Computed values

1. HNEtMe adsorbed on α-cristobalite SiO2(101) with 2.4 OSiMe3 and 2.4 OH per nm², 0.61 intact molecules per nm²: ωB97M-V//r2SCAN+rVV10 (remark: not checked against measurements; distant slab atoms move, so it may depend on the cell's size; one of several forms of this termination) E_slab+ads − E_slab − E_ads,free -0.71 eV
2. SiH(NMe2)3 adsorbed on fluorinated α-Al2O3(0001), with 15.3 bridging F per nm², 0.73 intact molecules per nm²: RPBE-D3//r2SCAN+rVV10 (remark: not checked against measurements) E_slab+ads − E_slab − E_ads,free -0.50 eV
3. trifluoroacetylacetone (enol) adsorbed on fluorinated monoclinic HfO2(-111), with 18.3 F per nm², 0.76 intact molecules per nm²: RPBE-D3//r2SCAN+rVV10 (remark: not checked against measurements; the surface is metastable, as it has a lower form; a bond of the surface opens) E_slab+ads − E_slab − E_ads,free -1.04 eV
4. SF6 adsorbed on Si(100)-(2×1), with one OH and one H on each dimer, and every OH on the same side of the row, coverage 0.85 per nm², intact: rev-vdW-DF2//r2SCAN+rVV10 (remark: not checked against measurements; at best metastable, as a reacted form is lower in r2SCAN+rVV10) E_slab+ads − E_slab − E_ads,free -0.19 eV